Calculated properties

r²SCAN+rVV10 predicts that a surface Al atom (bonded to 6 Ni and 4 Al, and to O of the adsorbate; 0.1 Å above the adsorbate-free surface's top heavy atom; one of 2 alike) beside intact adsorbed HCHO on clean NiAl(110) surface (adsorbate coverage of 1.08 per nm²) has an Al-Ni bond length (min) of 2.44 Å, a longest Al–Ni bond length of 2.75 Å, a shortest Al-Al bond distance of 2.79 Å, a largest bonded Al–Al distance of 2.98 Å and a length of the Al-O bond to the adsorbed species of 1.91 Å.